DFT results

amorphous Zr2Al2O7 network, reaction Zr-O + NH3 → Zr-NH2 + H-O of one molecule with one Zr-O bond, reactant state with adjacent molecule, typical Zr–O bond 2.17 Å, attacked Zr with 7 O, leaving O bonded to 1 Al and 2 Zr, angles to the bond 97° and 107° / r2SCAN+rVV10 (remark: a learned potential made the glass; other bonds change too) / interatomic distance from the attacked Zr center to the leaving-group O 2.22 angstrom / Zr···N separation of the attacked centre and the guest molecule's N 4.40 angstrom / distance between the attacking molecule's nitrogen and the transferring hydrogen 1.02 angstrom / d(O_leaving–H_transferred) 3.69 angstrom